Calculated properties

formula & space group & functional & volume [Å³/atom] \\
\hline
HgB2C8N8 & #164 & r2SCAN+rVV10 & 16.3 \\
ZrCoPt2 & #139 & r2SCAN & 15.6 \\
PdPtGe2 & #26 & r2SCAN & 16.3 \\
WSI & #216 & r2SCAN & 23.7 \\
BaCa3Rh & #44 & r2SCAN & 37.4 \\
barium aluminum niobate & #225 & r2SCAN & 12.7 \\
Sr3LaAg4 & #123 & r2SCAN & 29.2 \\
KAgZnCl5 & #15 & r2SCAN+rVV10 & 25.8 \\
Ti4Cr2In3C3 & #15 & r2SCAN & 14.4 \\
Ba4YNb3O12 & #229 & r2SCAN & 14.5 \\
Cu2ZnAlTe4 & I-42m & r2SCAN+rVV10 & 26.6 \\
Tl4Y3BiTe8 & R-3m & r2SCAN+rVV10 & 34.4 \\